DFT results

At the LDA level, MoSSe in P6$_3$mc, no. 186 (uniaxial strain ε = +1.6% along [1$\bar{1}$00]) shows a hole mass (harmonic mean over directions) of 0.763 m_e, an energy relative to the unstrained cell of 2.683 meV/atom and a uniaxial stress, positive in tension of 3.153 GPa. At the r²SCAN level, BaAl2ZrO6 in P4/mmm shows a hole mass (harmonic mean over directions) of 0.859 m_e.